First-principles data

| Formula | System | Functional | Remark | Net spin on all the Hf atoms [electrons] | Net spin on all the O atoms [electrons] | Net spin on all the P atoms [electrons] |
|---|---|---|---|---|---|---|
| monoclinic hafnium dioxide | P on the O site, charge 0, spin 1/2, on the O site with 3 Hf at a mean 2.08 Å, about C1 symmetry | HSE06 | this charge is never the stable one | 0.09 | 0.29 | 0.62 |